Calculated properties

compound; space group; system; theory; remark; enthalpy of formation [eV atom⁻¹]
CuRu₃; Pmm2, no. 25; -; DFT-r2SCAN; -; 0.24
CaCu5-type Ir₅Th; -; -; r2SCAN+SOC; -; -0.47
Ru₄YLaSb₄; C2/m, no. 12; -; MACE-MPA-0 (machine-learned potential); -; -0.48
ordered Mg₀.₅Zn₀.₅O; Cm, no. 8; -; DFT-PBE; -; -2.02
PbTiSe3; R3m; -; rev-vdW-DF2; -; -0.77
W2S3Se; P-6m2; P-6m2 order with 20% unlike pairs; PBE+D3(BJ); -; -0.84
ordered W₀.₇₅Mo₀.₂₅Se₂; Pmm2, no. 25; -; DFT-PBE; doubtful: it includes the strain energy of another functional's geometry; -0.56
SnTi₂PbO₆; P4/mmm, no. 123; -; DFT-PBEsol; -; -2.32
Al₇Mg; R-3m, no. 166; -; PET-OMAD-S (machine-learned potential); -; 0.02
Ge5SiN8; R-3m; -; PET-OMat-S (machine-learned potential); -; -0.16
LuSe; F-43m; -; DFT (LDA); -; -1.23
Li₂Cl₃; R-3c, no. 167; -; AM05; doubtful: it includes the strain energy of another functional's geometry; -1.17
Al₃Fe₃Te₄O₄; R3m, no. 160; -; DFT-PBEsol; doubtful: it includes the strain energy of another functional's geometry; -0.67
TiCuLi₂NaSe₄; P-42m, no. 111; -; DFT-PBE; -; -1.05
Ni₃Co₂Si₁₀; Immm, no. 71; -; MACE-MPA-0 (machine-learned potential); -; -0.43
Mg₂HgS₃; P6₃mc, no. 186; -; DFT-r2SCAN; doubtful: it includes the strain energy of another functional's geometry; -1.15